DFT results

TiN (Fm-3m), cleavage through a sheet of Ni on Ti sites in the (100) plane, 2.79 Ni per nm² or 1 per 4 primitive cells of the plane, neutral cell, cut between atomic planes 2.12 Å apart, with Ti and N outermost on both sides / DFT (r2SCAN) / rigid decohesion energy at an opening of 0.25 Å: 0.447 J/m^2 / rigid decohesion energy at an opening of 0.38 Å: 0.834 J/m^2 / rigid decohesion energy at an opening of 0.45 Å: 1.049 J/m^2 / rigid decohesion energy at an opening of 0.65 Å: 1.623 J/m^2 / rigid decohesion energy at an opening of 0.9 Å: 2.215 J/m^2 / rigid decohesion energy at an opening of 1.4 Å: 2.912 J/m^2